Computed values

DFT-HSE06 run on diamond cubic Si (space group Fd-3m, #227), interstitial hafnium atom, charge +1, spin 3/2, about Td symmetry, nucleus: Si with 4 Si at 2.34 to 2.36 Å, 4.54 Å from the atom with the most spin, mean of 12 alike finished: spin-up minus spin-down electron count in the atom's Voronoi cell = 0.014 electrons, spin-up minus spin-down s occupation in the atom's PAW sphere = 0.002 electrons, l = 1 component of the spin population in the atom's PAW sphere = -0.002 electrons, d-projected spin magnetization within the atom's PAW sphere = 0.002 electrons
r2SCAN on HSE06 geometries run on 4H-SiC (space group P63mc, #186), interstitial oxygen atom next to an interstitial oxygen atom, 4H polytype, charge +1, spin 1/2, about Cs symmetry, nucleus: C with 1 O at 1.39 Å and 2 Si at 1.81 Å, with the most spin (remark: this charge is never the stable one) finished: spin-up minus spin-down electron count in the atom's Voronoi cell = 0.708 electrons